Computed values

crystal, system, functional, remark, relative energy of the upright or heaped isomer with respect to the flat-lying isomer [eV]
cluster of 5 Mn atoms on adsorbate-free Si(100) in the p(2×2) buckled-dimer reconstruction, unreacted adsorbed state, DFT (PBEsol), the same calculation in r2SCAN+rVV10 missed its lab check; an atom lies within the surface; may include a change of the surface itself; the flat form isn't level, 0.11
cluster of 4 Pd atoms on freestanding single-layer MoS2 with one S vacancy per 16 top-layer S sites, unreacted adsorbed state, DFT (PBEsol), the same calculation in r2SCAN+rVV10 missed its lab check; the flat form isn't level, 0.54
Al_2 on clean rutile TiO2(110), unreacted adsorbed state, HSE06+D3(BJ)//r2SCAN+rVV10, "the same calculation in r2SCAN+rVV10 missed its lab check; an atom lies within the surface; the lowest form lies wholly beneath the top layer; the two forms lie at unlike depths, so it's no preference of shape; the program warned about an electronic state; depends on the slab's thickness", 4.64
Ta_2 cluster on 1L-MoTe2, unreacted adsorbed state, HSE06+D3(BJ)//r2SCAN+rVV10, "the same calculation in r2SCAN+rVV10 missed its lab check; the heaped form may be barely stable, or a saddle", 1.44
Re_6 cluster on the clean AlN(10-10) surface, unreacted adsorbed state, rev-vdW-DF2, "the same calculation in r2SCAN+rVV10 missed its lab check; a larger cell may hold a lower, longer shape; the flat form isn't level", 0.79
a 6-atom Sb cluster on bare β-Si3N4(0001), unreacted with the surface, r2SCAN+rVV10, "this method missed its lab check; a larger cell may hold a lower, longer shape; the surface is metastable, as it has a lower form; the flat form isn't level", 0.21
"ZnO(10-10)-supported Zn_5 (clean surface, wurtzite phase)", unreacted adsorbed state, r2SCAN+rVV10, this method missed its lab check, 0.35
a 2-atom Bi cluster on monolayer 1T-PtSe2, unreacted with the surface, HSE06+D3(BJ)//r2SCAN+rVV10, the same calculation in r2SCAN+rVV10 missed its lab check, 0.41
Pd_3 cluster on the clean RuO2(110) surface, unreacted adsorbed state, DFT (PBEsol), the same calculation in r2SCAN+rVV10 missed its lab check; the slab's magnetism may be an artefact, 1.10
Pt_5 cluster on 1L-MoSe2, unreacted adsorbed state, r2SCAN+rVV10, "this method missed its lab check; the flat form may be barely stable, or a saddle", -1.28
Sb_5 cluster on the clean RuAl(110) surface, unreacted adsorbed state, r2SCAN+rVV10, this method missed its lab check; the program warned about an electronic state; the slab's magnetism may be an artefact, 2.00